DFT results

Crystal & Symmetry & System & Functional & Remark & Result \\
\hline
KRhF$_{6}$ (potassium rhodium fluoride) & No. 148 & - & r²SCAN & without LO-TO splitting & highest Γ-point phonon frequency 648 cm⁻¹ \\
ZnIn$_{2}$CrO$_{6}$ (zinc indium chromium oxide) & No. 1 & at 300 K & r2SCAN+U & - & cubic-to-harmonic force ratio in percent at classical thermal displacements 16; Γ$_{4ph}$ as a percentage of Γ$_{total}$ for heat-carrying phonons 8; wave-like tunneling share of κ$_{L}$ in percent 7 \\
Ge1 S7 Sb4 & No. 11 & mobile electrons & r2SCAN + spin-orbit coupling & - & S (300 K, doping 1e+18 cm⁻³) -445 uV/K; S (300 K, doping 1e+19 cm⁻³) -254 uV/K; S (300 K, doping 1e+20 cm⁻³) -94 uV/K; S (300 K, doping 1e+21 cm⁻³) -30 uV/K \\
Mg$_{6}$Sn$_{2}$Si (magnesium tin silicide) & No. 71 & at 600 K & r²SCAN & - & phonon frequency below which 50% of the heat is carried 54 cm⁻¹; phonon frequency below which 90% of the heat is carried 182 cm⁻¹ \\
B1 H4 N1 O8 P2 Zn1 & No. 2 & - & r²SCAN & - & volumetric elastic modulus 44 GPa \\
NZP-type SrTi$_{4}$(PO$_{4}$)$_{6}$ & - & mobile electrons & r2SCAN + spin-orbit coupling & The electrons are so heavy that they may hop rather than move in bands, which the calculation assumes & S (600 K, doping 1e+18 cm⁻³) -858 uV/K; S (600 K, doping 1e+19 cm⁻³) -659 uV/K; S (600 K, doping 1e+20 cm⁻³) -461 uV/K; S (600 K, doping 1e+21 cm⁻³) -262 uV/K \\
Ag2 Ba1 S2 Se2 Si1 & No. 5 & - & r2SCAN+rVV10 and r2SCAN & signs depend on the cell's orientation & piezoelectric coefficient d$_{14}$ 1.6 pC/N; piezoelectric coefficient d$_{16}$ -15.3 pC/N; piezoelectric coefficient d$_{21}$ -2.5 pC/N; piezoelectric coefficient d$_{22}$ -0.7 pC/N; piezoelectric coefficient d$_{23}$ -0.4 pC/N; piezoelectric coefficient d$_{25}$ -1.3 pC/N \\
B1 Rb1 Se3 & No. 14 & - & r2SCAN and r2SCAN+rVV10 & - & ε(0) 7.4 \\